* TiOsGa2 (F-43m), lattice fixed to that of TiOsAl2: HSE06 calculated energy band gap 0.0 eV
* Ga3Al2As4Sb (R3m), lattice fixed to that of Ga3Al2P4Sb: HSE06 calculated energy band gap 0.9 eV
* In4AlP4As (Imm2): r²SCAN+D3(BJ) volume per atom 25 Å3/atom
* Nb2Mo3 (R-3m): r2SCAN lattice parameter a 4.525 Å, unit cell dimension c 13.96 Å, volumetric mass density 9.533 g/cm3, average nearest-neighbour interatomic distance 2.747 Å, minimum distance from Mo to its nearest neighbors 2.737 Å, longest Mo bond length in the first coordination shell 2.812 Å
* ordered PbS0.8Se0.2 (C2/m), lattice fixed to that of Ca5S4Se: PBEsol (remark: without LO-TO splitting) highest Γ-point phonon frequency 258 cm^-1
* WV2S6 (R-3): vdW-DF N(E) within ~0.2 eV of EF 0.723 states/eV per atom
* ZrCu2Cd (Fm-3m): PET-OMAD-S (machine-learned potential) (remark: without LO-TO splitting) highest Γ-point phonon frequency 202 cm^-1
* ordered In0.5Ga0.5Se (P3m1), 1 GPa: HSE06+D3 lattice parameter a 3.861 Å, unit cell dimension c 16.31 Å, volumetric mass density 5.401 g/cm3, average nearest-neighbour interatomic distance 2.543 Å, minimum distance from Ga to its nearest neighbors 2.486 Å, longest Ga bond length in the first coordination shell 2.610 Å
* Ni3Pb (P63/mmc): EAM (force field) (remark: doubtful: it relaxed to a cell whose proportions differ from the given one's by over 8%) lowest q = 0 optical phonon frequency ν_opt (minus sign if imaginary) 59.39 cm^-1
* Zr3PtAl3Ge2 (P-62m): r2SCAN resistivity ρ at 300 K 167 micro-ohm cm
* AgCuZnSiTe2Se2 (P1): HSE06 ΔHf -0.4 eV/atom
* Ba3Mg2 (P-3m1): r2SCAN out-of-plane (c-axis) ρλ product 23.57 10⁻¹⁶ Ω m²